We ran HSEsol on Sc₃ZnO (space group Pm3̄m) and found that its N(E) within ~0.4 eV of EF is 0.339 states/eV per atom.

When MgCd2HgSe4 (space group Amm2) is calculated with DFT-PBEsol, the electron effective mass m* is 0.04 m₀.

When Cd2SnSiP4 (space group I-4) (+2.4% biaxial strain in the (110) plane, other dimensions held) is calculated with DFT-r2SCAN, the energy relative to the unstrained structure is 13.65 meV atom⁻¹ and the average in-plane stress (σxx + σyy)/2 (tensile > 0) is 3.704 GPa.

We ran MS1 on SrAg₂S₂ (space group P3̄m1) and found that its electron effective mass m* is 0.20 m₀.

We ran DFT-r2SCAN on HfTi₃C₂ (space group Pm) and found that its cell volume per atom is 14 Å³ per atom.

We ran AM05 on Pb5S4Se (space group I4/mmm) and found that its cell volume per atom is 26 Å³ per atom.

We ran TM on CaCu₂Ge₂ (space group I4/mmm) and found that its cell volume per atom is 17 Å³ per atom.

We ran DFT-r2SCAN on Nb₄TaTi₃Si₄ (space group C2/m) and found that its mean separation ⟨d⟩ between titanium and its 8 closest neighbors is 2.619 Å and its mean separation ⟨d⟩ between tantalum and its 8 closest neighbors is 2.632 Å.

We ran DFT-PBEsol on OsGa₃ (space group P4₂/mnm) (+1.2% (001) biaxial strain) (remark: without LO-TO splitting) and found that its maximum zone-center phonon frequency (no LO-TO splitting) is 293 cm^-1.

We ran DFT-HSE06 on Pt₂CdCu (space group P4/mmm) and found that its N(E) within ~0.2 eV of EF is 0.281 states/eV per atom and its mean carrier speed at the Fermi energy is 10.57 10⁵ m/s.

When BaAu2GaGe (space group I-4m2) (-1.5% biaxial strain in the (110) plane) is calculated with SevenNet-0 (machine-learned potential), the lowest zone-center optical phonon frequency (negative if imaginary) is 44.20 cm^-1.

We ran DFT-PBEsol on LuRh₃B₂ (space group P6/mmm) and found that its ρ × λ parallel to the c axis is 5.562 10⁻¹⁶ Ω m².

We ran HSE12s on MgZn₃Zr₄Rh₄ (space group I4mm) (uniaxial strain ε = -1.6% along [001]) and found that its N(E) within ~0.4 eV of EF is 0.483 states/eV per atom, its energy relative to the unstrained structure is 1.595 meV atom⁻¹ and its uniaxial normal stress (compression negative) is -2.082 GPa.

We ran DFT-HSE06 on MgZn3Hg2S5Se (space group Cm) and found that its lowest zone-center optical phonon frequency (negative if imaginary) is 23.90 cm^-1.

We ran r²SCAN+SOC on Ca₃Zn₃BiSb₂H₃ (space group R3) and found that its cell volume per atom is 20 Å³ per atom.

When antiperovskite Mn₄N (space group Pm3̄m) (at p = 6 GPa) is calculated with MACE-MPA-0 (machine-learned potential) (remark: without LO-TO splitting), the maximum zone-center phonon frequency (no LO-TO splitting) is 674 cm^-1.

When Mg₂La₂Cu₂Si₃Ge (space group C2) (in the Mg₂La₂Ag₂Si₃Ge lattice) is calculated with vdW-DF2, the calculated VBM–CBM gap is 0.0 eV.

We ran DFT-r2SCAN on MgSi2 (space group R-3m) and found that its bulk resistivity at room temperature is 32 μΩ·cm.

We ran DFT-r2SCAN on YCoAl₂ (space group Cmcm) (uniaxial strain ε = +1.5% along [100]) and found that its cell volume per atom is 18 Å³ per atom.

When BeZn4Se2Te3 (space group Cm) (at 2 GPa) is calculated with GW (G0W0@HSE06), the calculated VBM–CBM gap is 2.8 eV.

We ran DFT-PBEsol on CsCdYF₆ (space group P312) (remark: doubtful) and found that its reciprocal of the direction-averaged inverse hole effective mass is 6.107 m₀.

We ran optB88-vdW on AlInGa₄P₄Sb₂ (space group C2) (remark: doubtful: it includes the strain energy of another functional's geometry) and found that its ΔEf is -0.3 eV/atom.

We ran DFT-r2SCAN on MnCoF₆ (space group R3̄) (remark: not the ground state) and found that its largest atomic spin magnetic moment is 2.667 Bohr magnetons.

When Ti₂Ga₃B (space group Imm2) is calculated with PET-OMat-S (machine-learned potential), the frequency of the highest optical mode at Γ in the computed cell is 592.6 cm^-1.